Q: What does DFT (r2SCAN) give for Cu2HgS4Si (No. 31)?
A: The formation energy of the most stable exchange antisite pair is 0.40 eV.

Q: What does band alignment in G0W0 (on r2SCAN's bands) give for the (010) surface plane of lakargiite (calcium zirconium trioxide) (remark: from the mean of two faces 1.3 eV apart; about 1.2 eV more on a face of like energy)?
A: The G₀W₀ ionisation potential (IP) is 6.85 eV, the G0W0 electron affinity is 0.54 eV, the one-shot GW hole barrier ΔE_v from TiO2 (rutile) is -1.33 eV and the G₀W₀ limiting barrier height for carriers from rutile TiO2 is -1.33 eV.

Q: What does DFT (r2SCAN) give for the (001) surface plane of O4PbZr (No. 88)?
A: The E_vac − E_VBM is 7.45 eV.

Task: estimate the r2SCAN+rVV10 result for Cu2GeS3TeZn (No. 1).
Answer: G 34 GPa and Young modulus 88 GPa

Task: estimate the hybrid DFT (HSE06) result for Ga2GeO5 (No. 63).
Answer: computed lowest direct bandgap 4.69 eV and computed band gap including spin-orbit coupling 4.49 eV

Task: estimate the DFT (r2SCAN) result for the (201) surface plane of Hf5MgN5 (No. 12).
Answer: specific surface energy 2.13 J/m²

Task: estimate the an optimally tuned hybrid with spin-orbit coupling result for Cd2In2O5 (No. 160).
Answer: computed bandgap 1.99 eV

Q: What does DFT (r2SCAN) give for Ga7Mn9 (No. 99)?
A: The average volume per atom is 14.1 A^3/atom.

Q: What does DFT (r2SCAN) give for C3Li4 (No. 12)?
A: The average volume per atom is 9.8 A^3/atom.

Q: What does hybrid DFT (HSE06) give for CuGaSe4Si (No. 82)?
A: The computed bandgap is 2.68 eV.

Task: estimate the r2SCAN+rVV10 result for Sr(N3)2 (strontium diazide) (No. 70).
Answer: average volume per atom 14.6 A^3/atom

Task: estimate the DFT (r2SCAN) result for the (11-21) surface plane of Mn3N (No. 182) (remark: on (11−21), next to Mn).
Answer: r2SCAN dissociative adsorption energy of H2 (adjacent fragments) -0.93 eV